DFT results

Q: What does HSE06//r2SCAN+rVV10 give for the removal of one surface atom as MoCl5(g) on monolayer MoS2, after replacing 8.6 S per nm² by Cl (1.40 nm² cell) (remark: not checked against measurements; a rebuilt layer, which a real surface needn't reach; an upper bound; its electronic state is in doubt)?
A: The energy of removal at the most favourable site found, using surface ligands where any are needed is 7.81 eV.

Task: estimate the r2SCAN+rVV10//rev-vdW-DF2 result for CH₃C(C)CH₃* on Ru(101̄1) (remark: the same calculation in rev-vdW-DF2 missed its lab check).
Answer: ΔE_form (ref. CH₄(g) and H₂(g)) 2.32 eV

Q: What does DFT-r2SCAN give for heavily tin-doped GaN (P63mc, 6.25% of the gallium replaced, 2.7×10²¹ dopant atoms/cm³) (periodic array of neutral dopants, at the undoped r2SCAN lattice, no spin-orbit coupling) (remark: not checked against measurements)?
A: The relative band velocity at EF (doped/undoped, with the dopant-array band-folding correction) is 0.88, the Bloch character of the unfolded band at the Fermi energy is 73 %, the projection of the band onto Sn atoms at the Fermi surface is 13 % and the host band weight on the substitution site before doping (at the Fermi surface) is 2.2 %.

Q: What does rev-vdW-DF2 on r2SCAN+rVV10 geometries give for one molecule of CH₄ on a suspended monolayer h-BN membrane lacking one nitrogen atom and the three atoms bonded to it (all 6 pore-rim atoms replaced by oxygen) (remark: r2SCAN+rVV10 missed its lab check on the few such cases measured; partly strain, at r2SCAN+rVV10's lattice constant)?
A: The saddle-point energy for passage through the sheet, referenced to the gas phase is 1.92 eV and the diffusion barrier through the sheet, starting from the physisorption site is 2.06 eV.